1. TaNb<sub>2</sub>CO<sub>2</sub> in Cm, uniaxial strain ∥ [010]: +1.5%: TPSS theoretical energy gap 0.00 eV
2. KLaZr<sub>2</sub>O<sub>6</sub> in Amm2: DFT-r2SCAN theoretical energy gap 3.78 eV